Simulation summary

With LDA, we obtain for trigonal In2GaAsSb2 [P3m1, No. 156] an E_f of -0.14 eV per atom.
Calculations on trigonal W3MoS4Se4 [P3m1, No. 156] with LDA (remark: doubtful: it includes the strain energy of another functional's geometry) yield an E_f of -0.83 eV per atom.
Calculations on trigonal HgZn2S2Se [P3m1, No. 156] with r2SCAN+D3(BJ) yield a theoretical Eg (direct) of 1.087 eV.
Calculations on tetragonal CaAgNiP2 [I-4m2, No. 119] with r2SCAN (remark: doubtful: it includes the strain energy of another functional's geometry) yield an E_f of -0.57 eV per atom.